Simulation summary

Calculations on a Zn atom (bonded to 4 O; 3.59 Å from the defect) at interstitial H (charge -1; as H on metal; nearest metals In at 1.7 Å, In at 3.0 Å, Ga at 3.2 Å, In at 3.3 Å and Zn at 3.6 Å) in InGaZnO4 (amorphous, low density, 4.75 g/cm³) with r2SCAN meta-GGA (remark: such values missed their lab check; a learned potential made the glass; usually not the lowest form at this charge) yield a ⁶⁷Zn quadrupole coupling C_Q (eQV_zz/h) of -16.8 MHz and an asymmetry ηQ of the quadrupole coupling tensor of 0.12.